Simulation summary

r2SCAN with a full core hole gives an O atom (neighbours Ga at 1.84 Å (which has 4 O), Ga at 1.95 Å (5 O), In at 2.13 Å (5 O)) in InGaZnO4 quenched into the amorphous state at 270 K ps⁻¹ (defect-free, melt-quenched sample 3, broadened by 1 eV, energy scale aligned to the experimental peak of ZnO) (remark: such values missed their lab check; a learned potential made the glass) an O K-edge XANES onset energy at σ = 0.25 Mb of 532.11 eV, an intensity-weighted mean energy of the O K-edge absorption (528–548 eV) of 538.73 eV, a 1st peak energy in O K-XANES (of 3 peaks) of 533.8 eV, a position of the 2nd of 3 oxygen K-edge absorption peaks of 537.6 eV and an E_peak (O K-edge absorption, peak 3 of 3) of 545.2 eV. r2SCAN with a full core hole predicts that an O atom (neighbours In at 2.11 Å (which has 5 O), In at 2.12 Å (6 O), In at 2.21 Å (5 O), In at 2.32 Å (6 O)) in amorphous mixed oxide of indium, gallium and zinc in the atomic proportions 2:1:1 (defect-free, melt-quenched sample 4, broadened by 1 eV, energy scale aligned to the experimental peak of ZnO) (remark: such values missed their lab check; a learned potential made the glass) has an O K-edge XANES onset energy at σ = 0.25 Mb of 531.55 eV, an intensity-weighted mean energy of the O K-edge absorption (528–548 eV) of 538.14 eV, a 1st peak energy in O K-XANES (of 3 peaks) of 533.1 eV, a position of the 2nd of 3 oxygen K-edge absorption peaks of 536.2 eV and an E_peak (O K-edge absorption, peak 3 of 3) of 540.1 eV. r2SCAN with a full core hole predicts that an O atom (neighbours Ga at 1.84 Å (which has 4 O), Ga at 1.86 Å (5 O), Zn at 1.91 Å (5 O)) in amorphous mixed oxide of indium, gallium and zinc in the atomic proportions 1:3:2 (defect-free, melt-quenched sample 3, broadened by 1 eV, energy scale aligned to the experimental peak of ZnO) (remark: such values missed their lab check; a learned potential made the glass) has an O K-edge XANES onset energy at σ = 0.25 Mb of 532.21 eV, an intensity-weighted mean energy of the O K-edge absorption (528–548 eV) of 539.01 eV, a 1st peak energy in O K-XANES (of 3 peaks) of 535.1 eV, a position of the 2nd of 3 oxygen K-edge absorption peaks of 539.8 eV and an E_peak (O K-edge absorption, peak 3 of 3) of 546.0 eV. r2SCAN with half a core hole gives an O atom (neighbours Zn at 1.84 Å (which has 3 O), Zn at 2.01 Å (5 O), In at 2.18 Å (6 O), In at 2.22 Å (6 O); 3.13 Å from the defect) at an O vacancy (charge +2; the missing O was bonded to 1 Ga and 2 Zn; nearest metals Zn at 2.4 Å, Zn at 2.5 Å, Ga at 2.7 Å, In at 2.9 Å and Ga at 3.4 Å) in amorphous In-Ga-Zn oxide (In:Ga:Zn = 5:1:3) (1 eV broadening, energy scale calibrated to ZnO's measured peak) (remark: such values missed their lab check; a learned potential made the glass) an O K-edge XANES onset energy at σ = 0.25 Mb of 530.99 eV, an intensity-weighted mean energy of the O K-edge absorption (528–548 eV) of 538.77 eV, a 1st peak energy in O K-XANES (of 3 peaks) of 535.0 eV, a position of the 2nd of 3 oxygen K-edge absorption peaks of 538.4 eV and an E_peak (O K-edge absorption, peak 3 of 3) of 540.1 eV.